DFT results

optB88-vdW on rev-vdW-DF2 geometries predicts that an ordered monolayer of the alcohol C8H18O (R-OH → RO* + ½ H2, R = octyl) on clean Cu(111) single-crystal surface (5.21 molecules/nm², 2 per cell) (remark: this kind of calculation missed its lab check; such changes were mostly too negative; noisy by about 0.05 eV) has a work function change upon coating of -1.44 eV.
BEEF-vdW on rev-vdW-DF2 geometries predicts that an ordered monolayer of the sulfonic acid C18H38O3S (R-SO3H → RSO3* + H*, R = octadecyl, H* on a surface anion) on pristine α-Al$_2$O$_3$(0001) (5.11 molecules/nm², 1 per cell) (remark: this kind of calculation missed its lab check; such changes were mostly too negative) has a work function change upon coating (vacuum level shift, no band bending) of -1.94 eV.
optB88-vdW on rev-vdW-DF2 geometries predicts that an ordered monolayer of the phosphonic acid C12H24F3O3P (R-PO(OH)2 → RPO3H* + ½ H2, R = 12,12,12-trifluorododecyl) on bare Ru(0001) (3.97 molecules per nm², 1 per cell) (remark: this kind of calculation missed its lab check; such changes were mostly too negative; noisy by about 0.05 eV) has a work function change upon coating of -1.46 eV.
optB88-vdW on rev-vdW-DF2 geometries predicts that an ordered monolayer of the carboxylic acid C13H10O2 (R-COOH → RCOO* + H*, R = biphenyl-4-yl, H* on a surface anion) on pristine (-111) facet of monoclinic-phase HfO$_2$ (2.29 molecules/nm², 1 per cell) (remark: this kind of calculation missed its lab check; such changes were mostly too negative) has a work function change upon coating (vacuum level shift, no band bending) of -1.56 eV.